- amorphous Si3N4 with 4.3 NH2 and 4.3 NH per nm², O atom (bonded to C and Hf, and to Si of the surface) of intact adsorbed Hf(OMe)4, coverage 0.86 per nm²: HSE06 ΔSCF on r2SCAN+rVV10 geometries (remark: its lab check passed, but had no case like this; one small patch, and a learned potential made the glass; the surface is metastable, as it has a lower form) oxygen 1s ionisation energy referred to the adsorbate-free surface's vacuum level after calibration against a single measured line 536.05 eV
- interstitial F in a non-crystalline In-Ga-Zn mixed oxide (In:Ga:Zn = 1:2:1 by moles of metal), site of a threefold-coordinated fluoride anion at charge -1, F bound to Ga at 2.10 Å and In at 2.23 and 2.26 Å, E<sub>F</sub> at the bottom of the conduction band, with respect to ½F<sub>2</sub>: DFT (r2SCAN) (remark: a learned potential made the glass; not checked against measurements; one site in one model) formation energy at charge -1 -3.10 eV
- isolated slab with 2 metal-atom layers built from bulk ferroelectric Pca21 Hf<sub>0.5</sub>Zr<sub>0.5</sub>O<sub>2</sub> in the (111) orientation, P ∥ c, alternating Hf/Zr planes, 4 H<sub>2</sub>O(ads) per face and 1 H⁺ moved (P+ face → P− face) per 45 Å²: LDA on r2SCAN+rVV10 geometries (remark: not checked against measurements; some molecules are loosely bound and turn easily; sensitive to the arrangement of H) vacuum level of the positively polarized surface relative to the negatively polarized surface 0.99 eV
- amorphous In-Ga-Zn oxide (In:Ga:Zn = 5:1:3), In atom (bonded to 5 O; 3.60 Å from the defect) at an O vacancy holding one H (charge -1; as H on metal; the missing O was bonded to 3 In and 1 Zn; nearest metals In at 1.7 Å, Zn at 2.1 Å, In at 2.5 Å, In at 2.6 Å and In at 3.4 Å): HSE06 on r2SCAN geometries (remark: such values missed their lab check, which had only other elements; a learned potential made the glass; it may ionize in a larger cell; metals trap two of the electrons, and in HSE06 such forms are almost never as stable as charge +1) ¹¹⁵In quadrupolar coupling constant C_Q -188 MHz
- ligand substitution reaction [In(H<sub>2</sub>O)<sub>6</sub>]³⁺ + CH<sub>4</sub>N<sub>2</sub>O → [In(CH<sub>4</sub>N<sub>2</sub>O)(H<sub>2</sub>O)<sub>5</sub>]³⁺ + H<sub>2</sub>O in water, ligand, in any protonation state: urea: PBE0-D3(BJ)/SMD//B3LYP-D4 with no outer waters (remark: the same calculation in ωB97M-V/SMD missed its lab check; the method's mean absolute error on like measurements is 8.8 log units) log10 of the stability constant at 25 °C 2.2
- *CH<sub>3</sub>C(O)O → *CH<sub>2</sub>C(O)O + *H over Rh(211): RPBE//rev-vdW-DF2 (remark: not checked against measurements) reaction energy for separately adsorbed reactants and products 0.92 eV
- scission of chemisorbed SiHCl<sub>2</sub> into adsorbed SiCl<sub>2</sub> and adsorbed H on CsCl-type RuSi(110) with Ru/Si termination: RPBE//rev-vdW-DF2 (remark: not checked against measurements) reaction energy for separately adsorbed reactants and products 0.17 eV
- clean (0001) facet of Ru, reaction CCTBA → Co2(CO)5(C6H10)* + CO* (CCTBA = dicobalt hexacarbonyl tert-butylacetylene), cell footprint 1.01 nm²: rev-vdW-DF2//r2SCAN+rVV10 (remark: r2SCAN+rVV10 missed its lab check on barriers; a lower path may exist; the adsorbed molecule has a nearly broken bond) E<sub>a</sub> from the adsorbed state 0.41 eV
- the gas-phase dissociative ionization e⁻ + SiCl(OH) → SiCl + OH⁺ + 2 e⁻: PBE0-D3(BJ)//ωB97X-D3(BJ) (remark: not checked against measurements) thermodynamic energy threshold E<sub>thr</sub> at 0 K 18.08 eV
- diamond cubic Si (Fd-3m), Zn on Si's site next to Zn on Si's site, charge +1, spin 1/2, about C2h symmetry, nucleus: Zn with 3 Si at 2.37 to 2.41 Å and 1 Zn at 2.77 Å, part of the defect, 2.37 Å from the atom with the most spin, mean of 2 alike: hybrid DFT (HSE06) (remark: probably depends on the cell's size; sensitive to the k-mesh; the isotropic part lacks core polarization) ⁶⁷Zn principal hyperfine coupling constant (smallest in magnitude) -6.29 MHz, principal component of A(⁶⁷Zn) with the second-largest absolute value -20.5 MHz, largest-magnitude principal value of the ⁶⁷Zn hyperfine tensor -23.1 MHz
- amorphous InGaZnO4 (cooled at 3 K/ps), O atom (bonded to 2 In and 1 Ga; 3.15 Å from the defect) at an O vacancy (charge 0; the missing O was bonded to 1 In and 2 Ga; nearest metals Ga at 1.5 Å, Ga at 1.7 Å, In at 2.4 Å, In at 3.2 Å and Ga at 3.6 Å): HSE06 on r2SCAN geometries (remark: such values missed their lab check; a learned potential made the glass) ¹⁷O quadrupole coupling constant (C_Q) 5.71 MHz
- the reaction CF2C(O)O* → CFC(O)O* + F* on Ir(111): RPBE//rev-vdW-DF2 E<sub>TS</sub> − E<sub>IS</sub>, with the adsorbed reactant as initial state 0.31 eV
- amorphous In-Zn oxide (In:Zn = 5:1), In atom (bonded to 5 O; 3.08 Å from the defect) at interstitial H (charge -1; as H on metal; nearest metals In at 1.9 Å, In at 1.9 Å, Zn at 2.8 Å, Zn at 2.9 Å and In at 3.1 Å): HSE06 on r2SCAN geometries (remark: such values missed their lab check, which had only other elements; a learned potential made the glass; usually not the lowest form at this charge; includes a lasting rearrangement of the glass) ¹¹⁵In quadrupolar coupling constant C_Q 204 MHz
- rutile-phase TiO<sub>2</sub> doped substitutionally with 1 Ca in place of Ti and interstitially with 2 H per 16 formula units, most stable of the configurations tested, unstressed P1 structure, axes as in ideal rutile with a ≤ b: PBEsol on r2SCAN+rVV10 geometries (remark: not checked against measurements; the rutile cell can't hold a distortion that may lower it) average Born effective charge of Ti along the a axis 5.84 e, mean Born charge of titanium in the b direction 5.91 e, avg. Ti Born effective charge (BEC, cc component) 7.09 e, average Born effective charge of Ca along the a axis 2.71 e, mean Born charge of calcium in the b direction 2.81 e, avg. Ca Born effective charge (BEC, cc component) 2.87 e
- Al<sub>6</sub>Re (No. 63), Re randomly substituted for Al, Al-site fraction 7%, overall site fraction 6.1/100, no phonons, direction-averaged: PBEsol + Kubo-Greenwood (remark: not checked against measurements; the perfect host distorts too; many defects may have changed form on relaxing) residual (zero-temperature) resistivity 257 micro-ohm cm, ratio of residual resistivity ρ<sub>0</sub> to defect content 42 μΩ cm per % of sites
- an O vacancy with added H near the interface of amorphous Al2O3 on amorphous InGa3Zn2O8, 1.1 Å into the amorphous InGa3Zn2O8 from interface 1: DFT (r2SCAN) (remark: one site in one model; shallow levels aren't counted; the passivant doesn't stay bonded at the defect; includes a wider rearrangement of the stack) thermodynamically stable charge state for all Fermi levels in the gap of amorphous InGa<sub>3</sub>Zn<sub>2</sub>O<sub>8</sub> 3 e
- Cu(100) with 25% of its top-layer atoms replaced by Co: DFT-PBEsol (remark: the added element's arrangement is assumed) workfunction 4.7 eV
- uncharged 180° domain wall in an NbOI2-type monolayer of NbOI2, at +2% strain along the metal-oxygen chain axis with the other axis held, started within a pair of chains, two walls per 2 cells: DFT-PBEsol (remark: not checked against measurements; the wall may be at a saddle, and functionals differ widely) DW energy E<sub>DW</sub> (negative if the striped state is preferred) 0.84 meV/Å, maximum polar displacement within a domain as a fraction of the single-domain value 0.98
- clean (110) facet of W, tetrakis(dimethylamido)hafnium adsorbed on a full inhibitor layer of methoxytrimethylsilane (bound by SiMe3(OMe) → SiC4H11O* + ½ H2; 2.7 per nm²), less one molecule per cell,, cell footprint 1.48 nm²: transition-state theory on optB88-vdW//r2SCAN+rVV10 (remark: not checked against measurements; its electronic state is in doubt; with estimated vibrations) Arrhenius activation energy E<sub>a</sub>,des for desorption of the intact molecule, T = 250 °C 1.20 eV, log10 of the rate constant for non-dissociative desorption in s⁻¹ at 150 °C 4.8, log10 of the rate constant for non-dissociative desorption in s⁻¹ at 250 °C 7.6, log10 of the rate constant for non-dissociative desorption in s⁻¹ at 350 °C 9.4
- a-InGaZnO (In:Ga:Zn = 2:1:2), O atom (bonded to 1 In and 2 Ga at 1.86 to 2.15 Å), pristine structure from quench run 1: HSE06 on r2SCAN geometries (remark: such values missed their lab check; a learned potential made the glass) ¹⁷O quadrupole coupling constant (C_Q) 4.05 MHz
- gaseous MoF2Cl4, name: tetrachlorodifluoromolybdenum: ωB97X-D3(BJ) center-to-ligand Mo-F separation 1.825 Å, center-to-ligand Mo-Cl separation 2.260 Å, smallest Cl–Mo–Cl bond angle 90 degrees, maximum Cl-Mo-Cl angle 180 degrees, Cl–Mo–F angle 90 degrees, angle F-Mo-F 180 degrees
- tetragonal P42/nmc ZrO<sub>2</sub> with Mg substituting 6.25% of the cation sites and charge-compensating vacancies on 3.12% of the O sites, in-plane cell vectors of the polar phase's (111) plane scaled by -2% biaxial strain, own orientation of lowest energy, one special quasi-random Zr<sub>30</sub>Mg<sub>2</sub>O<sub>62</sub> cell: r2SCAN+rVV10 (remark: not checked against measurements) average high-frequency dielectric constant ε<sub>∞</sub> 4.95
- a-InGaZnO (In:Ga:Zn = 4:2:3), In atom (bonded to 6 O at 2.12 to 2.39 Å), pristine structure from quench run 4: HSE06 on r2SCAN geometries (remark: such values missed their lab check, which had only other elements; a learned potential made the glass) ¹¹⁵In quadrupolar coupling constant C_Q -190 MHz
- monoclinic ZrO2 (P21/c), Cl on O's site next to interstitial H, charge +2, on the O site with 3 Zr at 2.05 to 2.16 Å: DFT (r2SCAN) Bader charge on a single O atom at 4.1 Å from the defect centre -1.29 e, Bader charge on a single Zr atom at 4.2 Å from the defect centre 2.61 e, Bader charge on a single Zr atom at 4.5 Å from the defect centre 2.66 e, Bader charge on a single O atom at 6.1 Å from the defect centre -1.33 e
- layered hexagonal (held flat) GaN with Sr on 12.5% of the cation sites and Ti on 12.5% of the cation sites, stress-free, one quasi-random Ga36Sr6Ti6N48 cell: DFT (r2SCAN) (remark: not checked against measurements) unit-cell edge length a 3.444 Å, cell parameter c 4.766 Å
- (101) face of alpha-cristobalite SiO<sub>2</sub> carrying 4.9 hydroxyls per square nanometre as single silanols, C atom (in C12H31AlN3; bonded to 3 H and C; 1.6 Å above the adsorbate-free surface's top heavy atom; one of 3 alike) of reacted Al(NEt2)3 (turned into C12H31AlN3 (with H from the slab, on O)), coverage 0.61 × 10¹⁴ cm⁻²: r2SCAN on r2SCAN+rVV10 geometries (remark: other products may be lower) net Bader charge of the carbon atom in the ground state 0.02 e, Bader atomic charge q(C) in the core-hole final state, hole charge counted -1.11 e, core-hole-induced increase in the adsorbate's Bader electron count (overestimates CT) 0.06, CLS_max − CLS_min for C 1s over like atoms (initial state) 0.23 eV
- vacancy-compensated Ca-doped wurtzite Al<sub>0.75</sub>Sc<sub>0.25</sub>N (Ca on 18.8% of cation sites, vacancies on 6.25% of N sites), 0 GPa, Al<sub>27</sub>Sc<sub>12</sub>Ca<sub>9</sub>N<sub>45</sub> quasirandom supercell, single configuration: DFT (r2SCAN) (remark: the same calculation in r2SCAN+rVV10 missed its lab check) k<sub>t</sub>^2 21.1 %
- reaction Co(acac)* + O* → Co(CH3C(O)CHC(CH2)O)* + OH* on Co(0001), acac: acetylacetonate: optB88-vdW//rev-vdW-DF2 (remark: this method puts whole depositions too far uphill) reaction energy for separately adsorbed reactants and products 0.03 eV
- wurtzite AlN with B on 4.17% of the cation sites, (0001) film at -2% biaxial strain, one quasi-random Al46B2N48 cell, lowest unconstrained path found for polarization reversal in 48 formula units: HSE06 on r2SCAN+rVV10 geometries (remark: not checked against measurements) barrier height for polarization switching 91.5 meV per formula unit
- clean Si(001)-2×1, reaction GeH4(g) → GeH3* + H* (dissociative adsorption; GeH3 goes to the P atom and H to the Si atom) at the two atoms of one dimer (bare Si and bare P), 2.36 nm² cell: transition-state theory on HSE06-D3(BJ)//r2SCAN+rVV10 (remark: r2SCAN+rVV10 missed its lab check on barriers; its electronic state is in doubt) log10 r (r in s⁻¹ per free site), from the gas phase at 1 Torr and 400 °C 1.7, log10 r (r in s⁻¹ per free site), from the gas phase at 1 Torr and 600 °C 2.0, log10 r (r in s⁻¹ per free site), from the gas phase at 1 Torr and 800 °C 2.3, log10 r (r in s⁻¹ per free site), from the gas phase at 1 Torr and 1000 °C 2.5
- bare TiN(100) versus amorphous SiO2 with 4.1 OH per nm², initial uptake of MoO2Br2 after the inhibitor (dimethylamino)trimethylsilane (100 Pa; a layer with a one-molecule gap in each cell wherever it stays), precursor at 10 Pa: transition-state theory on optB88-vdW//r2SCAN+rVV10 (no better than guessing on published processes) (remark: r2SCAN+rVV10 missed its lab check on sticking probabilities; first steps on ideal surfaces, not a film's selectivity; one patch of a glass that a learned potential made; the slab has a lower form; this approach missed its lab check on selectivity) log10 of the uptake rate ratio, TiN(100) versus SiO<sub>2</sub>, 250 °C 5.9
- gaseous ZrCl3⁻, singlet, anion of: zirconium trichloride: r2SCAN-D4//ωB97X-D3(BJ) (remark: a ground state's spin is unsure) ΔE<sub>elec</sub>(triplet − singlet) 0.00 eV